First-principles data

TaNi2P2 (space group P-3m1) was studied in SevenNet-l3i5 (machine-learned potential), where its Voigt–Reuss–Hill shear modulus equals 44.27 GPa, its E_VRH equals 122.7 GPa, its single-crystal elastic constant C11 equals 220.2 GPa, its single-crystal elastic constant C12 equals 153.4 GPa, its single-crystal elastic constant C13 equals 143.3 GPa and its single-crystal elastic constant C33 equals 296.0 GPa. Within DFT-HSE06, HfZr2SiC4 (space group P3m1) is found to have a lattice parameter a of 3.453 Å, a c-axis lattice parameter of 11.39 Å, a density of 6.170 g/cm3, a mean nearest-neighbor separation of 2.069 Å, a distance from hafnium to the closest atom in its first coordination shell of 2.129 Å and a longest center-to-vertex distance in the Hf coordination polyhedron of 2.198 Å. Within AM05, LaTlSeTe (space group R3m) is found to have a compression modulus of 33 GPa. CsHgCoH6 (space group P312) (at 3 GPa) was studied in DFT-HSE06, where its lattice parameter a equals 4.708 Å, its c-axis lattice parameter equals 6.009 Å, its density equals 5.737 g/cm3, its mean nearest-neighbor separation equals 1.718 Å and its average Hg-site bond length (6 nearest neighbors) equals 2.031 Å. Within r²SCAN+rVV10, Hg5ZnSTe5 (space group P3m1) is found to have a formation energy from the elements of -0.20 eV per atom. Within DFT-r2SCAN, YInCO (space group R-3m) is found to have a theoretical direct band gap of 0.772 eV. Within rVV10, UO3 (space group P6/mmm) (remark: without LO-TO splitting) is found to have an ω_max(Γ) of 617 1/cm. Within TASK, WVSTe3 (space group P3m1) is found to have a density of electronic states g(E) within roughly 0.4 eV on either side of the Fermi level of 0.230 states/eV per atom, a spin polarization P close to the Fermi level of 48.92 % and a maximum atom-resolved spin moment of 1.512 Bohr magnetons. HfZr3Sb2P2 (space group P3m1) (-1.5% biaxial strain in the (10-10) plane) was studied in PET-OMAD-S (machine-learned potential), where its energy relative to the unstrained structure equals 5.832 meV/atom and its direction-averaged in-plane stress σip (positive for tension) equals -3.027 GPa. Within PET-OMat-S+D3(BJ) (machine-learned potential), SiH3F (space group P2_1/c) (+2.25% shear strain between [001] and [010]) is found to have an energy relative to the unstrained structure of 0.092 meV/atom and a σ_shear of 0.058 GPa. Within PBEsol+DMFT, Na2MnSnS4 (space group I-4) is found to have a largest paramagnetic-state d-shell local moment at long times of 4.709 Bohr magnetons and a max. d-shell μ_inst of 4.740 Bohr magnetons. Within DFT-PBEsol, LaIrSiP (space group P4/nmm) is found to have a theoretical bandgap of 0.00 eV. Ti2RhAl3 (space group Cmmm) was studied in DFT-PBEsol, where its cell volume per atom equals 14.9 Å3/atom. CrFe5Ga2 (space group I4/mmm) was studied in PET-OMat-S (machine-learned potential) (remark: without LO-TO splitting), where its ω_max(Γ) equals 298 1/cm. Within rMGGAC, NaGeBiTe3 (space group P3m1) (-1% uniaxial strain along [0001]) is found to have a hole effective mass mh* harmonically averaged over directions of 0.566 m0. Within PET-MAD-S 1.6 (machine-learned potential), GaAlPSb (space group P3m1) (+2.25% shear strain between [0001] and [11-20]) (remark: without LO-TO splitting) is found to have an ω_max(Γ) of 414 1/cm. Within DFT-r2SCAN, Sc5Co4Sb (space group P4/mmm) (spins ferromagnetic) is found to have a density of electronic states g(E) within roughly 0.4 eV on either side of the Fermi level of 0.457 states/eV per atom, a spin polarization P close to the Fermi level of 2.71 % and a maximum atom-resolved spin moment of 1.278 Bohr magnetons. Within PBE0, InAl2P2As (space group Imm2) is found to have a theoretical direct band gap of 2.855 eV. BSe (space group Fmm2) was studied in r²SCAN+rVV10, where its lattice parameter a equals 3.241 Å, its lattice parameter b equals 14.53 Å, its c-axis lattice parameter equals 5.605 Å, its density equals 4.518 g/cm3 and its mean nearest-neighbor separation equals 1.900 Å. Pb4Sn2Se5Te (space group P3m1) (at 2 GPa) was studied in CAM-B3LYP+SOC, where its cell volume per atom equals 30.4 Å3/atom. Ga4AlBAs6 (space group P3m1) was studied in MGGAC, where its theoretical bandgap equals 0.79 eV. CdHg2Zn2Se5 (space group R3m) was studied in DFT (LDA), where its formation energy from the elements equals -0.37 eV per atom. Within DFT-PBEsol, Pd7In (space group I4/mmm) (at 7.5 GPa) is found to have a density of electronic states g(E) within roughly 0.2 eV on either side of the Fermi level of 1.216 states/eV per atom. Ti4AlGeC2 (space group P-6m2) was studied in DFT-HSE06, where its compression modulus equals 162 GPa. Y9ZnGa2 (space group Cmmm) was studied in DFT-r2SCAN, where its formation energy from the elements equals -0.28 eV per atom. Within DFT-r2SCAN, Hf3ZrO2Te2 (space group P3m1) is found to have a density of 10.74 g/cm3, a mean nearest-neighbor separation of 2.477 Å, a lattice parameter a of 3.553 Å, a c-axis lattice parameter of 12.92 Å and an average O-site bond length (6 nearest neighbors) of 2.325 Å. CaCdV2O7 (space group C2) was studied in DFT-HSE06, where its cell volume per atom equals 14.5 Å3/atom. ScTiRu (space group P-62m) was studied in DFT-r2SCAN, where its cell volume per atom equals 17.8 Å3/atom. BaAu3Ni2 (space group P6/mmm) was studied in SevenNet-0 (machine-learned potential), where its compression modulus equals 114 GPa. Within PET-MAD-S 1.6 (machine-learned potential), HfZr3Ti3Sn (space group P3m1) (remark: without LO-TO splitting) is found to have an ω_max(Γ) of 225 1/cm. Fe3Pd (space group Immm) was studied in WC, where its density of electronic states g(E) within roughly 0.2 eV on either side of the Fermi level equals 0.760 states/eV per atom, its mean magnitude of the group velocity on the Fermi surface equals 3.468 10⁵ m/s, its spin polarization P close to the Fermi level equals -63.15 % and its maximum atom-resolved spin moment equals 2.765 Bohr magnetons. Within DFT-PBEsol, YScO3 (space group Pnma) (+1.5% uniaxial strain along [100], other dimensions held) is found to have a median energy of optical transitions of 8.028 eV, an energy relative to the unstrained structure of 2.612 meV/atom and a uniaxial stress σ (positive in tension) of 5.026 GPa.